DFT results

With BEEF-vdW, we obtain for CoPS3 in C2/m a theoretical band gap of 0.00 eV. With CAM-B3LYP, we obtain for Cs<sub>2</sub>HgSn<sub>3</sub>S<sub>8</sub> (cesium mercury tin sulfide) in #19 (geometry: r2SCAN-rVV10) a theoretical band gap of 5.23 eV. When it is measured, the band gap is 2.72 eV (orthorhombic).